First-principles data

We ran HSE06 + SOC on the gallium antimonide/In$_{0.8125}$Al$_{0.0625}$Ga$_{0.125}$As interface, (001) orientation, at the in-plane lattice constant of GaSb and found that its electron barrier from the first layer into the second is -0.811 eV, its hole barrier from the first layer into the second is 0.540 eV, its calculated first layer's gap is 0.589 eV and its calculated second layer's gap is 0.319 eV. When the Hg$_{0.125}$Zn$_{0.8125}$Mg$_{0.0625}$Te/Al$_{0.75}$Ga$_{0.25}$Sb interface, (110) orientation, at the in-plane lattice constant of GaSb is calculated with HSE06 + SOC (remark: this method failed a lab check: barrier for electrons), the electron barrier from the first layer into the second is 0.150 eV. When Ge/Si0.25Ge0.75 on Ge(110) is calculated with HSE06 + SOC, the electron barrier from the first layer into the second is -0.0311 eV, the hole barrier from the first layer into the second is 0.165 eV, the calculated first layer's gap is 0.716 eV and the calculated second layer's gap is 0.850 eV. When the Hg$_{0.6875}$Cd$_{0.3125}$S/Hg$_{0.0625}$Cd$_{0.9375}$S interface, (001) orientation, at the in-plane lattice constant of ZnSe$_{0.5625}$Te$_{0.4375}$ is calculated with HSE06 + SOC, the electron barrier from the first layer into the second is 0.721 eV, the hole barrier from the first layer into the second is 0.444 eV, the calculated first layer's gap is 0.802 eV and the calculated second layer's gap is 1.97 eV.